Calculated properties

rMS-RPBEl run on Sc2Pd2Ag (P4/mbm, No. 127), Fe-for-Pd substitution, 1 in 12 finished: density of states within about 0.4 eV of the Fermi level = 0.641 states/eV per atom
DFT-PBEsol run on Au5Cu7 (C2/m, No. 12), neutral vacancy on the Cu sublattice (site 4 of 4), 36-atom cell finished: density of states within about 0.4 eV of the Fermi level = 0.301 states/eV per atom